wurtzite AlP in P63mc / r2SCAN50 / calculated band gap: 4.89 eV; vs experimental value: AlP (zincblende, F-43m): band gap = 2.42 eV (300 K, indirect)
Ag₅AuO₄ in C2/m, monoclinic / SevenNet-l3i5 (machine-learned potential) (remark: doubtful: it relaxed to a cell whose proportions differ from the given one's by over 8%) / formation energy: -0.02 eV per atom
PtCoO₂ in R3̄m, rhombohedral, 10 GPa / PET-OMat-S (machine-learned potential) / volume: 10.0 Å³ per atom
hexagonal-diamond Ge in P63/mmc, +1.2% biaxial strain in the (11-20) plane / optB88-vdW / energy relative to the unstrained cell: 2.851 meV/atom / mean in-plane stress, positive in tension: 1.546 GPa